First-principles data

According to optB88-vdW//rev-vdW-DF2, an adlayer of tmm on Ru(10-15) (1.35 nm² cell, tmm: trimethylenemethane) (remark: lies above a mixture of thinner and denser layers in rev-vdW-DF2) has a mean formation energy per adsorbate (2.2 per nm², against CH4(g) and H2(g)) of 2.19 eV. According to r2SCAN with half a core hole, an O atom (of a hydroxyl; neighbours Zn at 2.05 Å (which has 5 O), In at 2.21 Å (5 O), In at 2.37 Å (6 O); H at 0.981 Å; 0.98 Å from the defect) at interstitial H (charge +1; as a hydroxyl; nearest metals In at 2.6 Å, In at 2.6 Å, Zn at 2.8 Å, In at 2.8 Å and Zn at 3.0 Å) in low-density a-InGaZnO4 (ρ = 4.75 g/cm³) (remark: such values missed their lab check; a learned potential made the glass) has a shift of the onset of the O K-edge absorption (relative to the same atom without the defect) of 1.94 eV and a shift of the centroid of the O K-edge absorption (relative to the same atom without the defect) of 1.20 eV. According to PBEsol ΔSCF on r2SCAN+rVV10 geometries, an N atom (in C7H12HfN; bonded to 2 C and Hf; accepting an H bond from O) of the adsorbed product of the step O-Hf(C5H5)(NMe2)2* + H2 → O-HfH(C5H5)(NMe2)* + HNMe2 (earlier: HfCp(NMe2)3 binds at O-H and loses NMe2 as HNMe2) on α-cristobalite SiO2(101) with 4.9 Q³ silanols/nm² (areal coverage of 0.61 per square nanometer) (remark: its lab check passed, but had no case like this; the product may have lower forms) has a core-level N 1s binding energy (from the vacuum level of the adsorbate-free surface, calibrated to one measured line) of 403.92 eV. At the r2SCAN on r2SCAN+rVV10 geometries level, a C atom (in C3H7Cl2Si; bonded to 2 H, C and Si) of the adsorbed product of the step Si-H* + Si(nPr)Cl3 → Si-Si(nPr)Cl2* + HCl on Si(100)-(2×1), with one H on each dimer atom (coverage 0.85 per nm²) (remark: the product may have lower forms) shows a Bader charge of C (ground state) of -0.74 e, a Bader charge of C (with the core hole, counting its charge) of -1.40 e and an adsorbate's gain of Bader electrons with the core hole (which overstates the charge transfer) of 0.43.